{"compound": "NiSi", "space_group": "No. 62", "system": "carbon-oxygen complex with each atom occupying its own nickel vacancy in an off-centre position, MnP-type structure, 96-site supercell, pair separation 2.54 Å, ideal site separation 2.65 Å, 1 shared host neighbour(s), C coordinated by 4 Si, O coordinated by 3 Si", "method": "r2SCAN meta-GGA", "shortest oxygen-silicon distance [Å]": 1.77, "offset Δr(O) from the lattice site [Å]": 1.45}